Simulation summary

Crystal & Case & Theory & Remark & Energy relative to AbA BaB stacking [meV per unit cell] & Interlayer spacing between the facing atomic planes [Å] \\
\hline
bilayer of H-WSeTe (Te-W-Se from the bottom) on H-WSeTe (Se-W-Te from the bottom) in AbA CbC stacking & stacking sequence read from the bottom up, capital letters denote anions & rev-vdW-DF2 & not checked against measurements; sensitive to the choice of valence shells & 53.57 & 3.757 \\